Computed values

the aqueous equilibrium [WO2(OH)2(H2O)2] + C3H6O3 ⇌ [WO(C3H4O3)(OH)2(H2O)] + 2 H2O, ligand, in any protonation state: L-lactate by r2SCAN-D4/SMD//B3LYP-D4 with no outer waters (remark: not checked against measurements, and ωB97M-V/SMD's mean absolute error on binding constants is 8.1 log units) => log10 of the equilibrium constant at 25 °C 5.2